{"compound": "pyrophanite (MnTiO3)", "space_group": "R-3", "system": "start: HSE06", "method": "DFT (HSE06)", "HSE06 starting-point band gap for G0W0 [eV]": 3.58}
{"compound": "Mg2MnWO6", "space_group": "R3, #146", "system": "start: HSE06", "method": "DFT (HSE06)", "HSE06 starting-point band gap for G0W0 [eV]": 3.17}